## clean W(110) surface, reaction HfCp(NMe2)3 → C11H22HfN3* + H* (by C-H scission; HfCp(NMe2)3 = (cyclopentadienyl)tris(dimethylamido)hafnium) at a full inhibitor layer of octylphosphonic acid (bound by OctPO3H2 → PC8H18O3* + ½ H2; 5.4 per nm²), 1.48 nm² surface unit cell, gas-phase pressure of 10 Pa
transition-state theory on optB88-vdW//r2SCAN+rVV10 results
remark: not checked against measurements; a surface atom is drawn up, over an unknown barrier; from a constrained structure, not a true saddle; with estimated vibrations
common logarithm of the forward reaction rate coefficient (per second, from the adsorbed state) at 250 °C: -97.6